At the r²SCAN+rVV10 level, the reaction O-H* + MgCp2 → O-Mg(C5H5)* + CpH (first ligand exchange) on hydroxylated bixbyite In2O3(111), with 3.4 bridging OH per nm² (1.78 nm² cell) shows a Mg-O bond length of the newly formed bond in the product of 1.94 Å.